Computed values

| crystal | symmetry | case | theory | remark | result |
|---|---|---|---|---|---|
| amorphous multicomponent oxide with In, Ga and Zn cations in a mole ratio of 1:1:2 | - | O atom (bonded to 1 In, 1 Ga and 2 Zn at 2.02 to 2.11 Å), defect-free, melt-quenched sample 4 | HSE06 on r2SCAN geometries | such values missed their lab check; a learned potential made the glass; the sign means little, as η is near 1 | NQCC C_Q for ¹⁷O 3.77 MHz |
| bare (0001) face of ruthenium | - | tetrakis(tert-butoxo)hafnium adsorbed on a full inhibitor layer of butylphosphonic acid (bound by BuPO3H2 → PC4H10O3* + ½ H2; 5.7 per nm²), surface cell area 1.57 nm² | rev-vdW-DF2//r2SCAN+rVV10 | not checked against measurements; the reference layer relaxed to a lower form | non-dissociative adsorption energy (negative if bound) -0.67 eV |
| gaseous RhO2 | - | name: rhodium dioxide | B2GP-PLYP-D3(BJ)//ωB97X-D3(BJ) | not checked against measurements; the double hybrid and the other functionals disagree; spin-contaminated | anion vertical electron detachment energy (VEDE) 3.81 eV |
| amorphous InGaZnO<sub>4</sub> | - | In atom (neighbours O at 2.09, 2.14 and 2.17 Å; H at 2.25 Å; nearest metal Zn at 2.79 Å; 1.63 Å from the defect) with the most spin in its sphere at an O vacancy holding one H (charge 0; as H on metal; the missing O was bonded to 1 In and 3 Zn; nearest metals In at 1.6 Å, Zn at 2.2 Å, Zn at 2.3 Å, Zn at 3.0 Å and In at 3.2 Å) | LAK on r2SCAN geometries | a learned potential made the glass; it may ionize in a larger cell; this form is never the stable one in HSE06 | s-orbital spin population in the atom's PAW sphere 0.138 electrons; on-site p spin magnetisation within the PAW radius 0.070 electrons; on-site d spin population (PAW sphere) 0.000 electrons |
| Al-site Ti at the [1-10] symmetric tilt Σ3 (112) grain boundary in CsCl-type RuAl | - | 1 solute atom per 0.87 nm² | RPBE | not checked against measurements | Rice-Wang change in work of separation per solute atom, solute left in its as-cleaved position (negative if embrittling) 0.34 eV |
| wurtzite OZn | - | nitrogen–fluorine defect pair (N<sub>O</sub>–F<sub>O</sub>), charge +1, spin 1/2, about Cs symmetry, nucleus: Zn with 1 N at 1.91 Å and 2 O at 1.92 Å, 1.91 Å from the atom with the most spin | HSE06 | - | ⁶⁷Zn electric quadrupole coupling e²qQ/h 45.6 MHz; nuclear quadrupole coupling asymmetry η 0.40; Voronoi spin population of the atom 0.013 electrons; s-orbital spin population in the atom's PAW sphere -0.008 electrons; spin-up minus spin-down p occupation in the atom's PAW sphere -0.007 electrons; integrated d spin density inside the atomic PAW sphere 0.026 electrons |
| Ru(0001)/TiN(111)(7 atomic planes, N-terminated, rock salt)/Ru(0001), with hcp Ru on both sides | - | bottom-up layer order, 9:7:9 surface meshes in the common cell, largest strain 1.6%, in-plane misorientation of close-packed rows 19° between layers 1 and 2 and 19° between layers 2 and 3 | r2SCAN + Landauer transport | this method missed its lab check on sharp joins of pure metals; an idealized interface | specific resistance 1.97 fΩ m²; R̄ 77.1 %; area-normalised Landauer conductance, G/A 0.3909 ×10¹⁵ S/m² |
| heterogeneous reaction RhH(CO)<sub>4</sub>(gas) + 2 O<sub>2</sub>(gas) → Rh(solid) + 4 CO<sub>2</sub>(gas) + 1/2 H<sub>2</sub>(gas) | - | - | CCSD(T) with measured sublimation enthalpies | - | change in enthalpy on reaction, ΔH, at 298 K -10.59 eV |
| β-Si3N4 | P63/m | Zr on Si's site, neutral, 1e20 defects/cm³, averaged over directions | r2SCAN + T-matrix and Boltzmann transport | this method missed its lab check; may not be converged in the phonon mesh; this method makes the pure crystal's conductivity far too high | phonon thermal conductivity at 200 K 91.3 W m⁻¹ K⁻¹; phonon thermal conductivity at 400 K 55.3 W m⁻¹ K⁻¹; phonon thermal conductivity at 600 K 41.1 W m⁻¹ K⁻¹ |
| reaction Mo(CH2CHCH2)Cp(CO)2* → Mo(CH2CHCH2)(CO)2* + (Cp)* on Mo(110) | - | - | RPBE//rev-vdW-DF2 | it probably has a faster way to split; DFT didn't follow the whole path | E<sub>TS</sub> − E<sub>IS</sub>, with the adsorbed reactant as initial state 1.63 eV; E<sub>TS</sub> − E(gas-phase reactant) -0.70 eV |
| HfO<sub>2</sub>(-111) (monoclinic, clean surface) | - | band of the Si-O stretch of O bonded to two Hf and Si (mixed with the skeletal bend at Si bonded to three C and O; one mode per cell) at the reacting site after the step SiMe3(NMe2) → SiMe3* + NMe2*, 1.3 nm² surface cell | PBEsol | not checked against measurements; the product may have lower forms | infrared intensity I<sub>⊥</sub> (per cell, field perpendicular to the surface plane) 160 km/mol |
| gaseous MnBr(CO)3 | - | name: bromotricarbonylmanganese | r2SCAN-D4//ωB97X-D3(BJ) | - | E<sub>elec</sub>(quintet) − E<sub>elec</sub>(singlet) 0.90 eV; ΔE(singlet → triplet) excluding zero-point energy 0.80 eV |
| the gas-phase dissociation Ge(OMe)⁻ → Ge + OCH3⁻ | - | - | ωB97M-V//ωB97X-D3(BJ) | not checked against measurements; an atom's spin-orbit lowering may be too small | ΔE<sub>diss</sub>(0 K) 2.77 eV |
| gas-phase dissociative electron attachment e⁻ + MoCl2(OMe) → MoCl(OMe) + Cl⁻ | - | - | CCSD(T)//ωB97X-D3(BJ) | not checked against measurements | 0 K thermochemical limit for the reaction 0.67 eV |
| TiCl<sub>4</sub>/Si<sub>0.5</sub>Ge<sub>0.5</sub>(100)-p(2×2), bare surface, buckled dimers | - | undissociated, 0.82 molecules/nm² | RPBE-D3//r2SCAN+rVV10 | the same calculation in r2SCAN+rVV10 missed its lab check; partly dissociated, with a bond stretched by over 18%; one random arrangement of the alloy; at best metastable, as a reacted form is lower in r2SCAN+rVV10 | adsorption energy, defined as E(adsorbate/surface) − E(surface) − E(free adsorbate) -0.85 eV |
| scission of surface-bound Al(CH<sub>2</sub>CHCH<sub>2</sub>)(C<sub>2</sub>H<sub>5</sub>) into surface-bound Al(CH<sub>2</sub>CHCH<sub>2</sub>) and C<sub>2</sub>H<sub>5</sub> on the Al/Ir termination of IrAl(110) | - | - | r2SCAN+rVV10//rev-vdW-DF2 | the same calculation in rev-vdW-DF2 missed its lab check | E<sub>TS</sub> − E<sub>IS</sub>, with the adsorbed reactant as initial state 1.01 eV |